Calculated properties

a-SiO2 (4.1 OH/nm²), reaction O-H* + MoCp2H2 → O-MoH(C5H5)2* + H2 (MoCp2H2 = bis(cyclopentadienyl)dihydridomolybdenum) at a full inhibitor layer of bis(dimethylamino)dimethylsilane (bound by SiMe2(NMe2)2 + H* → SiC4H12N* + C2H7N; 2.1 per nm²), less one molecule per cell,, cell footprint 1.45 nm², gas pressure set to 10 Pa
functional: transition-state theory on HSE06-D3(BJ)//r2SCAN+rVV10
remark: not checked against measurements; a spectator ligand has slipped on or left its metal; includes a rearrangement of the surface; one patch of a glass that a learned potential made; the reference layer relaxed to a lower form; the slab has a lower form; with estimated vibrations
Arrhenius activation energy of the surface reaction starting from the adsorbed state at 250 °C: 2.72 eV
lg(k/s⁻¹) for the reaction starting from the adsorbed state, 250 °C: -13.5
log10(k_rev/s⁻¹) at 250 °C: -9.4
log10 of the reaction probability per impingement at T = 250 °C: -23.2